Computed values

K2CoCr4O14·2H2O [P-1] was studied in r2SCAN+rVV10, where its bulk modulus B equals 33 GPa.

Sc₈Si₇O₂₄(PO₄) [Cm] was studied in PBEsol, where its mean atomic volume equals 11.5 Å3/atom.